near-interface indium vacancy in a-Al2O3/a-In3GaZn2O8, 2.3 Å into the amorphous In3GaZn2O8 from interface 1 / DFT (r2SCAN) (remark: one site in one model; the glass itself may hold the carrier; includes a wider rearrangement of the stack; the same calculation in HSE06 missed its lab check) / (0/-1) charge transition level above the VBM of amorphous In3GaZn2O8: 0.60 eV / (-1/-3) charge transition level above the VBM of amorphous In3GaZn2O8: 0.98 eV